Calculated properties

[r2SCAN+U] monoclinic WMnSr₂O₆ [No. 14]: rms vibrational amplitude of strontium along a single axis at T = 298 K = 0.090 angstrom, rms vibrational amplitude of manganese along a single axis at T = 298 K = 0.074 angstrom, rms vibrational amplitude of tungsten along a single axis at T = 298 K = 0.060 angstrom, rms vibrational amplitude of oxygen along a single axis at T = 298 K = 0.094 angstrom
[HSE06 with spin–orbit coupling] tetragonal ordered Mg₀.₂Hg₀.₈Se [No. 119], holes: S (900 K, doping 1e+18 cm⁻³) = -148 μV K⁻¹, S (900 K, doping 1e+19 cm⁻³) = 191 μV K⁻¹, S (900 K, doping 1e+20 cm⁻³) = 256 μV K⁻¹, S (900 K, doping 1e+21 cm⁻³) = 110 μV K⁻¹
[r²SCAN] tetragonal GaAgSiS₄ [No. 82], at 600 kelvin: Λ_median of heat-carrying phonons = 30 nm, median phonon group velocity (heat-carrying modes) = 2.2 km s⁻¹, median τph (heat carriers) = 13 ps
[r2SCAN+U] olivine FeMgSiO₄: u_rms(Si) along a at 298 K = 0.067 angstrom, rms vibrational amplitude of Si in the b direction at 298 K = 0.065 angstrom, √⟨u_c²⟩ of Si at 298 K = 0.055 angstrom, u_rms(O) along a at 298 K = 0.081 angstrom, rms vibrational amplitude of O in the b direction at 298 K = 0.077 angstrom, √⟨u_c²⟩ of O at 298 K = 0.071 angstrom
[r2SCAN with spin–orbit coupling] antarcticite (CaCl₂·6H₂O), holes: S (300 K, doping 1e+18 cm⁻³) = 698 μV K⁻¹, S (300 K, doping 1e+19 cm⁻³) = 500 μV K⁻¹, S (300 K, doping 1e+20 cm⁻³) = 304 μV K⁻¹, S (300 K, doping 1e+21 cm⁻³) = 123 μV K⁻¹
[r2SCAN+rVV10] monoclinic NbMn₂S₆ [No. 12]: magnetic moment per atom = 0.6 μ_B/atom
[r2SCAN with spin–orbit coupling] monoclinic InBiSr₂O₆ [No. 14], electron carriers: S (900 K, doping 1e+18 cm⁻³) = -556 μV K⁻¹, S (900 K, doping 1e+19 cm⁻³) = -359 μV K⁻¹, S (900 K, doping 1e+20 cm⁻³) = -174 μV K⁻¹
[r²SCAN] orthorhombic MgB₂C₂ [No. 64], at 300 kelvin: median heat-carrier speed in the most thermally conductive direction = 6.7 km s⁻¹, median τph (heat carriers, highest-κ direction) = 2.9 ps
[r²SCAN] tetragonal PtZnTeO₆ [No. 102]: ε_inf = 6.36, ionic dielectric constant = 5.75, index of refraction = 2.52, linear birefringence = 0.248, sub-gap reflectivity R = 0.187, electronic polarisability = 15.1 Å³ per formula unit
[HSE06 with spin–orbit coupling] Ag2GeS3 [Imm2]: σaa/τ at zero doping and T = 600 K = 0.0040 ×10¹⁸ per Ω m s, σaa/τ at zero doping and T = 900 K = 0.098 ×10¹⁸ per Ω m s, b-axis electrical conductivity per relaxation time σ/τ of the undoped material at 600 K = 0.0013 ×10¹⁸ per Ω m s, b-axis electrical conductivity per relaxation time σ/τ of the undoped material at 900 K = 0.025 ×10¹⁸ per Ω m s, intrinsic σ/τ along c at 600 K = 0.0016 ×10¹⁸ per Ω m s, intrinsic σ/τ along c at 900 K = 0.034 ×10¹⁸ per Ω m s
[HSE06] rhombohedral beryllium monosulfide [No. 160]: ε_inf = 4.90, index of refraction = 2.21, linear birefringence = 0.004, sub-gap reflectivity R = 0.143, electronic polarisability = 3.90 Å³ per formula unit
[HSE06 with spin–orbit coupling] orthorhombic Zn₂MgO₃ [No. 44], holes: highest power factor normalised by the relaxation time at 300 K = 18 ×10¹⁰ W/(m K² s), highest power factor normalised by the relaxation time at 600 K = 48 ×10¹⁰ W/(m K² s), highest power factor normalised by the relaxation time at 900 K = 72 ×10¹⁰ W/(m K² s)